With vdW-DF-C09, we obtain for scheelite-type strontium tungsten oxide(101) surface (14.8 Å slab) (remark: doubtful: it includes the strain energy of another functional's geometry) a surface energy per unit area of 0.8 J m-2.
With HSE06, we obtain for Pt5WZn4(101) surface in P4/mmm (5.5 Å slab) (remark: doubtful: it includes the strain energy of another functional's geometry) a surface energy per unit area of 1.7 J m-2.